Q: What does DFT (r2SCAN) give for a Zn atom (bonded to 4 O; 3.66 Å from the defect) at interstitial H (charge -1; as H on metal; nearest metals Ga at 1.8 Å, Zn at 1.8 Å, Zn at 2.0 Å, Ga at 2.7 Å and In at 3.5 Å) in a-InGaZnO4 model prepared by cooling at 270 K/ps (remark: not checked against measurements; a learned potential made the glass; usually not the lowest form at this charge; without the cell's charged background, about 0.2 eV higher per unit of positive charge; with the core hole its sign may differ)?
A: The Zn 1s binding energy shift in the initial-state approximation, relative to the Zn mean in the pristine film is -0.04 eV and the Zn 1s binding energy shift without final-state effects, relative to the same atom in the absence of the defect is 0.03 eV.